Calculated properties

With r²SCAN, we obtain for Mo_Ga in monoclinic gallium(III) oxide (6-fold O-coordinated Ga site, mean distance 2.00 Å, total magnetic moment 1 μB for q = +2 and 2 μB for q = +1) (remark: the host also self-traps holes; such energies were too low in their lab check) an E_em for hole capture at q = +1 (vertical, if radiative) of 0.52 eV and a vertical hole photoionization energy of the defect in charge state +2 of 2.33 eV.
With r²SCAN, we obtain for Si on Hf's site next to a vacancy of O in monoclinic HfO2 in P21/c (on the O site with 3 Hf neighbours at a mean 2.08 Å, net spin 0 μB at charge -2 and 1 μB at charge -3, in a metastable form at charge -2) (remark: it has rearranged away from the named sites; one charge is never the lowest (negative U); the host also self-traps holes; such energies were too low in their lab check) an E_em for hole capture at q = -3 (vertical, if radiative) of 2.98 eV.